Computed values

Calculations on tetragonal CdAuSb (P4/nmm) (4 GPa) with TPSS yield a total DOS at the Fermi energy of 0.230 states/eV per atom. Calculations on trigonal WHfS3Se (P3m1) with r2SCAN+rVV10 yield a theoretical band gap of 0.00 eV.